DFT (r2SCAN) run on silicon-I, Sn(Si)-Cᵢ complex, charge +1, Cs symmetry, local vibrational mode: the highest of 2 finished: isotope shift of the harmonic wavenumber (¹³C in place of ¹²C at the defect's C) = -31.7 cm-1
HSE06 on r2SCAN geometries run on amorphous In-Ga-Zn oxide (In:Ga:Zn = 3:1:2), In atom (bonded to 5 O; 3.97 Å from the defect) at an O vacancy holding two H (charge 0; as two H on metals; the missing O was bonded to 2 In, 1 Ga and 1 Zn; nearest metals In at 2.1 Å, In at 2.1 Å, Ga at 2.3 Å, Zn at 2.8 Å and Ga at 3.3 Å) (remark: such values missed their lab check, which had only other elements; a learned potential made the glass; includes a lasting rearrangement of the glass) finished: quadrupole coupling C_Q of ¹¹⁵In = -228 MHz
r2SCAN ΔSCF on r2SCAN+rVV10 geometries run on hydroxylated monoclinic HfO2(-111), with 2.3 terminal OH, 2.3 bridging OH and 2.3 H2O per nm² (remark: its lab check passed, but had no case like this; its calibration, in a metal, may not carry over) finished: core-level Hf 4f7/2 binding energy (interior line, about 5 Å deep, from the vacuum level, calibrated to one measured line) = 20.85 eV
LAK on r2SCAN geometries run on InGaZnO₄ in the amorphous phase, Ga atom (bonded to 4 O; 3.49 Å from the defect) at an O vacancy holding one H (charge -1; as H on metal; the missing O was bonded to 1 Ga and 2 Zn; nearest metals Ga at 1.8 Å, Zn at 2.1 Å, In at 2.5 Å, Zn at 3.0 Å and Zn at 3.4 Å) (remark: such values missed their lab check; a learned potential made the glass; metals trap two of the electrons, and in HSE06 such forms are almost never as stable as charge +1; includes a lasting rearrangement of the glass; the sign means little, as η is near 1) finished: quadrupole coupling C_Q of ⁷¹Ga = 13.6 MHz
B2GP-PLYP-D3(BJ)//ωB97X-D3(BJ) run on the gas-phase dissociative electron attachment e⁻ + Ga(C5Me5)Me2 → GaMe2 + C5Me5⁻ (remark: not checked against measurements) finished: thermochemical threshold energy at 0 K = 1.56 eV
transition-state theory on HSE06-D3(BJ)//r2SCAN+rVV10 run on methylated a-SiO₂ slab modeling SiOCH, bearing 2.8 Si-CH₃ groups and 1.4 OH groups per nm², diethyl disulfide adsorbed, 1.45 nm² periodic slab model (remark: not checked against measurements; one patch of a glass that a learned potential made; the slab may have a lower form) finished: Arrhenius activation energy of molecular desorption (250 °C) = 0.76 eV, log10 of the rate constant of molecular desorption in s⁻¹ (150 °C) = 8.0, log10 of the rate constant of molecular desorption in s⁻¹ (250 °C) = 9.7, log10 of the rate constant of molecular desorption in s⁻¹ (350 °C) = 10.9, log10 of the rate constant of molecular desorption in s⁻¹ (450 °C) = 11.7
RPBE//rev-vdW-DF2 run on B(ads) as an atomic adsorbate on Si-terminated NbSi₂(10-12) (remark: the same calculation in rev-vdW-DF2 missed its lab check) finished: formation energy (against BH3(g) and H2(g)) = -0.95 eV
DD-RSH-CAM run on baddeleyite (zirconium oxide), Al(Zr) center (remark: this method missed its lab check) finished: highest stable charge = 1 e, lowest stable charge = -1 e
DD-r2SCAN run on c-boron nitride, v(B)-Hᵢ complex, charge-state-specific ground-state geometry (remark: not checked against measurements) finished: transition level above valence band (0/-1) = 2.24 eV, pressure coefficient of the transition level's height above the valence band (0/-1) = 1 meV/GPa, pressure coefficient of the transition level's depth below the conduction band (0/-1) = 2 meV/GPa
optB88-vdW//rev-vdW-DF2 run on the reaction N(CH3)2* + H2O* → HN(CH3)2* + OH* on W(110) (remark: the same calculation in rev-vdW-DF2 missed its lab check) finished: activation barrier from the separately adsorbed reactants = 0.40 eV
one-shot HSE06 on r2SCAN+rVV10 orbitals and geometries run on a free-standing (111) film of 5 cation layers cut from cubic (fluorite, Fm-3m) CeO2, with 1 NH3 taken up on each face per 51 Å² cell (remark: not checked against measurements) finished: surface energy (mean of both faces, relative to the crystal and free NH3 at 0 K) = 0.64 J/m2, energy relative to the bulk cubic (fluorite, Fm-3m) phase and free NH3 at 0 K = 203.9 meV per cation, energy change from the bare film (per NH3 taken up, negative if favorable) = -0.518 eV
r2SCAN+rVV10 run on a single Ru adatom at an A step (with a square microfacet), with Sn in every third site of its edge, of Ru(0001) (remark: this method missed its lab check on metal adatoms; the adatom is metastable, as it's lower once it enters or rearranges the surface; functionals disagree on its spin; the slab's magnetism may be an artefact; the added element's arrangement is assumed) finished: adsorption energy at the step's foot, from the free atom (negative if bound) = -6.312 eV
PBE0-D3(BJ)/SMD//B3LYP-D4 with 12 explicit outer waters run on aqueous equilibrium [Au(H2O)2]⁺ + SO3²⁻ ⇌ [Au(SO3)(H2O)]⁻ + H2O, ligand, in any protonation state: sulfite (remark: the same calculation in ωB97M-V/SMD missed its lab check; the method's mean absolute error on like measurements is 2.2 log units) finished: log10 of the binding constant at 25 °C = 19.3
scalar-relativistic Hartree-Fock run on pair of neutral Li and Sr atoms in vacuum, ΔE = E_pair − ΣE_atom, lowest electronic state identified (remark: not checked against measurements) finished: interaction energy (2.4 Å apart) = 1.287 eV, interaction energy (2.6 Å apart) = 0.877 eV, interaction energy (2.8 Å apart) = 0.570 eV, interaction energy (3 Å apart) = 0.261 eV
DLPNO-CCSD(T)/CBS//B3LYP-D4 plus ωB97M-V/SMD solvation run on wet-etch reaction in which aqueous HF₂⁻ breaks the Si-Si bond of silicon modeled as a Si(OH)₂F-SiH₃ cluster, explicit solvation by 3 further H2O, 1 mol dm⁻³ etchant, by an associative mechanism (remark: this method missed its lab check; the change with temperature is unreliable) finished: log10 of the Eyring rate per bond in s⁻¹ (80 °C, 1 mol/L of etchant) = 1.2
DFT (r2SCAN) run on copper in Fm-3m, Ru(Cu) center finished: relaxation volume (216-site supercell) = 3.1 Å³, distance from the defect atom to the nearest Cu atom = 2.56 Å, Bader charge of the Ru defect atom = -0.25 e